compound	space group	functional	calculated band gap [eV]
tetragonal BaMgW₂O₈	I4̄m2	r2SCAN+rVV10	4.49